Simulation summary

[B2GP-PLYP-D3(BJ)//ωB97X-D3(BJ)] gas-phase electron-impact dissociative ionization Co(SiCl3) + e⁻ → Co⁺ + SiCl3 + 2e⁻ (remark: not checked against measurements): thermochemical threshold energy at 0 K = 10.11 eV
[r2SCAN-D4//ωB97X-D3(BJ)] gas-phase dissociative ionization e⁻ + BCl2(NHMe) → BCl2 + NHMe⁺ (rearranged) + 2 e⁻ (remark: not checked against measurements): thermochemical threshold energy at 0 K = 11.42 eV
[ωB97M-V//ωB97X-D3(BJ)] the gas-phase dissociative ionization e⁻ + AlI3 → AlI2⁺ + I + 2 e⁻ (remark: not checked against measurements): thermochemical threshold energy at 0 K = 10.45 eV
[PBE0-D3(BJ)//ωB97X-D3(BJ)] dipolar dissociation (DD) channel e⁻ + TaF3(NH2) → [NH2]⁻ + [TaF3]⁺ + e⁻ (gas phase) (remark: not checked against measurements): thermochemical threshold energy at 0 K = 11.35 eV
[PBE0-D3(BJ)//ωB97X-D3(BJ)] gas-phase dissociative electron attachment e⁻ + SiF3(OMe) → SiF2(OMe) + F⁻ (remark: not checked against measurements): thermochemical threshold energy at 0 K = 3.54 eV
[r2SCAN-D4//ωB97X-D3(BJ)] gas-phase dissociative ionization e⁻ + Hf(MeCp)(NMe2)3 → Hf(NMe2)3⁺ + MeCp + 2 e⁻ (remark: not checked against measurements): thermochemical threshold energy at 0 K = 9.29 eV
[CCSD(T)//ωB97X-D3(BJ)] gas-phase dissociative electron attachment e⁻ + B(OEt)2 → B(OEt)⁻ (as loosely held pieces) + OEt (remark: not checked against measurements; a structure keeps a stray imaginary mode): thermochemical threshold energy at 0 K = 2.71 eV
[ωB97M-V//ωB97X-D3(BJ)] gas-phase dissociative electron attachment e⁻ + SeMeBr → SeBr⁻ + CH3 (remark: not checked against measurements): thermochemical threshold energy at 0 K = 0.13 eV
[PBE0-D3(BJ)//ωB97X-D3(BJ)] the gas-phase dissociative electron attachment e⁻ + Sn(OH)(OiPr) → Sn(OiPr)⁻ + OH (remark: not checked against measurements): thermochemical threshold energy at 0 K = 2.95 eV
[r2SCAN-D4//ωB97X-D3(BJ)] gas-phase dissociative ionization e⁻ + ZnMe → Zn⁺ + CH3 + 2 e⁻ (remark: not checked against measurements): thermochemical threshold energy at 0 K = 10.12 eV
[PBE0-D3(BJ)//ωB97X-D3(BJ)] the gas-phase dissociative electron attachment e⁻ + Cu(NH2)(acac) → Cu(NH2)⁻ + acac, acac: acetylacetonato (remark: not checked against measurements): thermochemical threshold energy at 0 K = 2.58 eV
[B2GP-PLYP-D3(BJ)//ωB97X-D3(BJ)] dissociative electron attachment to gas-phase Sb(SiH3)2 producing Sb(SiH3)⁻ and SiH3 (remark: not checked against measurements): thermochemical threshold energy at 0 K = 0.79 eV
[ωB97M-V//ωB97X-D3(BJ)] the gas-phase dissociative electron attachment e⁻ + ZnCl(NEt2) → Zn(NEt2)⁻ + Cl (remark: not checked against measurements): thermochemical threshold energy at 0 K = 3.35 eV
[ωB97M-V//ωB97X-D3(BJ)] SeO⁺ + Br + 2e⁻ channel in electron ionization of gaseous SeOBr (remark: not checked against measurements): thermochemical threshold energy at 0 K = 11.69 eV
[PBE0-D3(BJ)//ωB97X-D3(BJ)] gas-phase dissociative ionization e⁻ + In(NHMe) → In + NHMe⁺ (rearranged) + 2 e⁻ (remark: not checked against measurements): thermochemical threshold energy at 0 K = 8.68 eV
[ωB97M-V//ωB97X-D3(BJ)] the gas-phase dissociative electron attachment e⁻ + ZrCl4(C2H4) → ZrCl3(C2H4)⁻ + Cl (remark: not checked against measurements): thermochemical threshold energy at 0 K = 1.50 eV